First-principles data

[PET-MAD-S 1.6 (machine-learned potential)] TiO2 (space group Pca21), at 10 GPa: enthalpy relative to the P21/c structure = 34.94 meV/atom